{"compound": "the gas-phase abstraction SnCl4 + CH3 → SnCl3 + CH3Cl", "method": "r2SCAN-D4//ωB97X-D3(BJ)", "remark": "the same calculation in ωB97M-V missed its lab check on activation energies", "enthalpy of activation at 298 K (doublet pathway, from separated reactants) [kJ mol⁻¹]": 25.6}
{"compound": "the gas-phase dissociative ionization e⁻ + SiH(OMe)2 → Si(OMe)2⁺ + H + 2 e⁻", "method": "ωB97M-V//ωB97X-D3(BJ)", "remark": "not checked against measurements", "thermodynamic energy threshold E_thr at 0 K [eV]": 10.15}
{"compound": "zinc blende AlN with Ca on 25% of the cation sites and Si on 25% of the cation sites", "system": "stress-free, one quasi-random Al24Ca12Si12N48 cell", "method": "GGA-PBEsol", "remark": "not checked against measurements", "unit-cell edge length a [Å]": 4.526}
{"compound": "polar orthorhombic (Pca21) ZrO2 with Y on 18.8% of the cation sites and compensating vacancies on 4.69% of the O sites", "system": "stress-free, one quasi-random Zr26Y6O61 cell", "method": "r²SCAN", "remark": "not checked against measurements; the polar phase is strongly distorted; a more distorted form of the stress-free polar phase is lower", "Hill-averaged bulk modulus [GPa]": 189, "arithmetic mean of the Voigt and Reuss shear moduli [GPa]": 80}
{"compound": "tetragonal (P42/nmc) ZrO2 with Mg on 3.12% of the cation sites and compensating vacancies on 1.56% of the O sites", "system": "stress-free, one quasi-random Zr31MgO63 cell", "method": "r²SCAN", "remark": "not checked against measurements", "calculated VBM–CBM gap (counting any defect levels) [eV]": 4.53}
{"compound": "gaseous methoxytrimethylsilane (SiMe3(OMe))", "system": "C atom (bonded to 3 H and O), single molecule in vacuum", "method": "r2SCAN on r2SCAN+rVV10 geometries", "ground-state q_Bader(C) [e]": 0.57, "final-state partial charge on C from Bader analysis, including the charge of the core hole [e]": -0.56}
{"compound": "amorphous HfO2 with 6.7 OH per nm²", "system": "reaction C4H7O2* + H* → nPrCOOH at a full inhibitor layer of butanoic acid (bound by nPrCOOH + OH* → C4H7O2* + H2O; 5.0 per nm²), 1.19 nm² cell", "method": "r2SCAN+rVV10", "remark": "one patch of a glass that a learned potential made", "H–O separation at the saddle point for the bond that forms [Å]": 0.98, "O–H separation at the saddle point for the bond that breaks [Å]": 2.23, "shorter of the two scissile oxygen–hafnium bond distances at the transition state [Å]": 2.38, "longer of the two scissile O–Hf bond lengths in the TS geometry [Å]": 2.47, "lower bound on the imaginary frequency of the transition state [cm⁻¹]": 86, "ZPE contribution to the barrier height [eV]": 0.00}
{"compound": "Ta(CO)4* → Ta(CO)3* + CO* on Si-terminated TaSi2(10-12)", "method": "r2SCAN+rVV10//rev-vdW-DF2", "remark": "the same calculation in rev-vdW-DF2 missed its lab check; the surface itself rearranges; the barrier may be too low, as DFT didn't follow the whole path", "reaction barrier measured from the adsorbed reactant [eV]": 0.36}
{"compound": "AlCl3 adsorbed on Al-terminated θ-CuAl2(001)", "method": "RPBE//rev-vdW-DF2", "remark": "the same calculation in rev-vdW-DF2 missed its lab check", "adsorption energy (negative values indicate binding) [eV]": -1.13, "formation energy E_f with respect to solid aluminum and gaseous HCl and H2 [eV]": -4.02}
{"compound": "gas-phase dissociation Ta(tBu)Cl4 → Ta(tBu)Cl3 + Cl", "method": "r2SCAN-D4//ωB97X-D3(BJ)", "remark": "not checked against measurements", "bond dissociation energy at 0 K [eV]": 3.85}
{"compound": "CHCNH2 adsorbate on Co(0001)", "method": "optB88-vdW//rev-vdW-DF2", "remark": "the same calculation in rev-vdW-DF2 missed its lab check", "adsorption energy (negative values indicate binding) [eV]": -2.98, "formation energy taking CH4(g), NH3(g) and H2(g) as reference states [eV]": 2.06}
{"compound": "gas-phase dissociative ionization e⁻ + HfCp(NH2)2 → HfCp(NH2) + NH2⁺ + 2 e⁻", "method": "r2SCAN-D4//ωB97X-D3(BJ)", "remark": "not checked against measurements", "thermodynamic energy threshold E_thr at 0 K [eV]": 15.53}
{"compound": "(110) ZnF2", "system": "reaction ZnCl* + F* → Zn vacancy + ZnFCl(g) at a top Zn atom (originally bonded to 5 F), 1.65 nm² supercell", "method": "HSE06-D3(BJ)//r2SCAN+rVV10", "remark": "not checked against measurements", "desorption energy of the volatile etch product [eV]": 3.16}
{"compound": "added Li atom in a-Nb2O5", "system": "total charge +1, EF halfway between the band edges, sample mean over cells with the metal at each cell's lowest-energy site", "method": "DD-PBE0 on r2SCAN geometries", "remark": "not checked against measurements; a learned potential made the glass", "insertion energy relative to an isolated Li atom [eV]": -5.33}
{"compound": "the gas-phase dissociative ionization e⁻ + Fe(C2H4)(CO)4 → Fe(CO)4⁺ + C2H4 + 2 e⁻", "method": "PBE0-D3(BJ)//ωB97X-D3(BJ)", "remark": "not checked against measurements; the double hybrid and the other functionals disagree; a ground state's spin is unsure", "thermodynamic energy threshold E_thr at 0 K [eV]": 8.44}
{"compound": "SiN:H (amorphous, H content 20 at.%, model Si44N62H26)", "system": "reaction Si-H + HBr → Si-Br + H2 of one molecule with one Si-H bond, one representative 1.48 Å bond, attacked Si coordinated by 2 H and 2 N, leaving H by 1 Si", "method": "PBE0-D3(BJ) on r2SCAN+rVV10 geometries", "remark": "barely checked against measurements; the glass is a bond-switching model; other bonds change too; probably about 0.2 eV too low, to judge by coupled cluster on molecules", "energy of the activated complex relative to the free gas and the bare glass [eV]": 1.59, "activation energy relative to the molecule's lowest-energy state next to the bond [eV]": 0.16}